Simulation summary

When monoclinic Ba4SiGeTe8 [#6] is calculated with HSE06, the V/N is 38.4 Å³/atom.
We ran HSE06 on a neutral Rh-on-V antisite (next to 8 V) in V8Rh [I4/mmm] (27-atom cell) and found that its electronic density of states near the Fermi level (within about 0.4 eV) is 0.702 states/eV per atom.
We ran MGGAC on orthorhombic La4PAs3 [#65] (remark: doubtful: the gap is so narrow that the bands may be inverted) and found that its orientationally averaged effective hole mass (harmonic average) is 0.305 m0.
We ran N12 on the (110) surface of Ir3Se2Te4 [C2/m] (11.6 Å film) and found that its E_vac − EF is 4.70 eV.